Simulation summary

formula  symmetry  case  theory  remark  electron effective mass m* [m0]
rhombohedral AlCoO3  R-3  at a pressure of 6 GPa  MS2  -  1.90
LuScSi2O7  C2  -1.5% biaxial strain in the (001) plane  PBEsol  -  2.12
cubic calcium difluoride  -  ε_biax = +1% in the (111) plane, all other strains zero  LDA  -  0.55
rhombohedral HfGeSi4N8  R3m  -  LDA  -  0.37
orthorhombic SnTiSi2O8  Immm  -  mBJ  -  2.36
monoclinic ordered Al2S1.5Se1.5  P2/m  -  LDA  -  0.28
LiNbO3-type ZnGeO3  R3c  -2% biaxial strain in the (10-10) plane  GLLB-SC  -  0.26
monoclinic Ga3B3N5As  Cm  [100] axis strained uniaxially by +2.4%  PBEsol  -  0.39
orthorhombic Ga2Sc2YN5  Imm2  [001] axis strained uniaxially by -1.6%  LDA  -  0.29
rhombohedral ordered InGa0.5Al0.5O3  R3  -  PBE  -  0.21
trigonal ordered Mg0.25Cd0.25Zn0.5O  P3m1  -  PBE  -  0.17
orthorhombic ordered Sc0.5In0.5N  Cmmm  -  PBEsol  -  0.19
orthorhombic ordered Sc0.8In0.2N  Immm  uniaxial [001] strain of +2.4%, laterally clamped  PBEsol  -  0.30
tetragonal GaBiO3  I4/mcm  -  mBJ  -  0.32
monoclinic ordered K0.5Na0.5H2N  Pm  at a pressure of 3 GPa  mBJ  -  0.57
rhombohedral ordered MgS0.4Se0.4Te0.2  R3m  -  PBEsol  -  0.21
tetragonal VScCa2O6  I4/m  ε_biax = +2% in the (001) plane, all other strains zero  LDA  -  0.89
tetragonal HfSc2SnO6  P4/mmm  at a pressure of 6 GPa  PBE  -  0.38
rhombohedral FeY2NaO6  R-3  [0001] axis strained uniaxially by +3%  r2SCAN  -  2.01
monoclinic AlGa5N6  Cm  -  PBEsol  -  0.20
K3LaI6  Fm-3m  -  PBEsol  -  0.42
GaBN2  Pmm2  -  rev-vdW-DF2  -  0.47
Ag2BrI  C2/m  +3.6% shear strain between [010] and [100]  PBE  -  0.18
tetragonal ordered Ge0.1Si0.9  I-4  -  PBEsol  doubtful  0.26